DFT-PBE gives CoMnO3 (R-3) a maximum atomic magnetic moment μ_max of 2.34 μ_B, a saturation magnetisation μ_0M_s of 0.00 T, an unsigned degree of spin polarisation at E_F of 100 % and an energy gain of the FM state over the most stable alternative spin configuration of -85 meV per magnetic atom. Measurements on it find a saturation magnetisation of 0.161 T (ilmenite, 298 K).
DFT (r2SCAN) gives tetragonal CuRh2O4 a crystal density of 7.27 g/cc, an energy above the convex hull of competing phases of 15 meV/atom, a cohesive energy per atom of 4.59 eV atom⁻¹ and an electronic density of states at the Fermi level N(E_F) of 0.33 per eV per atom.
DFT (r2SCAN) predicts that NaEuW2O6 (Fm-3m) has a net spin moment of 0.7 μB/atom.
DFT (r2SCAN) gives LiZrCu2P2 (lithium zirconium copper phosphide) (P-3m1) (spin-unpolarized) a volume per atom of 15 Å^3/atom.
DFT (r2SCAN) predicts that CaRuRh2B2 (calcium ruthenium rhodium boride) (Cmmm) has a crystal density of 7.83 g/cc, an energy above the convex hull of competing phases of 12 meV/atom, a cohesive energy per atom of 5.84 eV atom⁻¹ and an electronic density of states at the Fermi level N(E_F) of 0.39 per eV per atom.
DFT (r2SCAN) gives the Mn-Fe-Co compound Mn2Fe2Co (P4/nmm) a volume per atom of 12 Å^3/atom.
DFT (r2SCAN) gives LiCr2As2 (lithium chromium arsenide) (P-4m2) a computed band-gap energy of 0.0 eV.
PET-MAD, anharmonic (SCPH), static frequency at 300 K, on a structure that the potential relaxed and DFT didn't predicts that NaCuTe (P4/nmm) (temperature: 300) has a static SCPH frequency of the lowest zone-center optical mode at 300 K using an MLIP of 32 cm^-1.
r2SCAN+rVV10 gives LaTe3 (lanthanum telluride) (Cmcm) a shear modulus G of 24 GPa and a Young's modulus of 60 GPa.
DFT (r2SCAN) gives SrCdSbF (P4/nmm) a net spin moment of 0.0 μB/atom.
DFT-PBE predicts that LiMn3Fe3P4 (lithium manganese iron phosphide) (P-6m2) has a magnetic anisotropy field μ₀H_K calculated with PBE of 1.1 T, a PBE magnetic hardness parameter of 0.83, a PBE-calculated bound on the magnetic energy product BH of 125 kJ/m³ and a spontaneous magnetization μ_0M_s in GGA-PBE of 0.79 T.
r2SCAN+rVV10, harmonic gives PaOF3 (Cc) a r2SCAN wavenumber of the lowest Γ-point optical phonon (negative when imaginary) of 114 cm^-1, a r2SCAN frequency of the highest-lying Γ phonon before the LO-TO correction of 747 cm^-1, a DFT (r2SCAN) frequency of the lowest-lying period-doubling lattice mode (imaginary taken as negative) of 60 cm^-1, a r2SCAN imaginary soft-mode frequency (most negative value, 0 if none) of 0 cm^-1, an upper limit of the r2SCAN phonon spectrum of 817 cm^-1 and an avg. phonon freq. (DFT, r2SCAN) of 266 cm^-1.